First-principles data

Task: estimate the SevenNet-0 (machine-learned potential) result for MnCrAsP [Pm, No. 6] (superlattice with a 1 + 1 repeat).
Answer: Debye characteristic temperature from elastic data 418.2 K